Simulation summary

## baddeleyite-type HfO2, defect pair of a N substitutional on O and a Ta substitutional on Hf, O site (4 × Hf, 2.14–2.25 Å), q = 0
r2SCAN results
Bader charge of Hf (one atom 3.0 Å from the defect's centre): 2.63 e
Bader charge of O (one atom 3.1 Å from the defect's centre): -1.28 e
Bader charge of O (one atom 3.2 Å from the defect's centre): -1.29 e
Bader charge of O (mean over 2 atoms 3.3 Å from the defect's centre): -1.29 e
Bader charge of O (one atom 3.4 Å from the defect's centre): -1.35 e
Bader charge of O (one atom 3.7 Å from the defect's centre): -1.35 e

## pristine AlN(10-10), Hf atom (bonded to 4 N, and to 2 N of the surface) of intact adsorbed Hf(NMe2)4, at a coverage of 0.59/nm²
r2SCAN on r2SCAN+rVV10 geometries results
remark: partly dissociated, with a bond stretched by over 18%
Bader charge of Hf (ground state): 2.42 e
Bader charge of Hf (with the core hole, counting its charge): 2.36 e
adsorbate's gain of Bader electrons with the core hole (which overstates the charge transfer): 0.45

## RuSi in Pm-3m, vacancy-mediated migration of Hf, occupying the Ru lattice site, associated with a missing Ru atom
r2SCAN results
Bader charge of Hf (at the transition state): 1.52 e
magnetic moment of Hf (at the transition state): 0 μB
relaxation volume (at the transition state): 13.8 Å³
shortest Hf-Si distance (at the transition state): 2.67 Å
shortest Hf-Ru distance (at the transition state): 2.73 Å

## hydroxylated anatase TiO2(001), with 4.7 terminal OH per nm², Hf atom (bonded to 4 I, and to 2 O of the surface) of intact adsorbed HfI4, coverage 0.78 per nm²
r2SCAN on r2SCAN+rVV10 geometries results
remark: the real surface's full reconstruction is left out
Bader charge of Hf (ground state): 2.26 e
Bader charge of Hf (with the core hole, counting its charge): 2.10 e
adsorbate's gain of Bader electrons with the core hole (which overstates the charge transfer): 0.36